First-principles data

Calculations on an O atom (bonded to 1 In and 2 Ga; to 2 In and 2 Ga without the defect; 2.28 Å from the defect) at interstitial H (charge -1; as H on metal; nearest metals Ga at 1.6 Å, In at 2.5 Å, In at 2.5 Å, Zn at 2.6 Å and Ga at 2.6 Å) in amorphous InGaZnO4 of low density (5.53 g/cm³) with HSE06 on r2SCAN geometries (remark: such values missed their lab check; a learned potential made the glass; usually not the lowest form at this charge; the sign means little, as η is near 1) yield a quadrupole coupling C_Q of ¹⁷O of -3.16 MHz.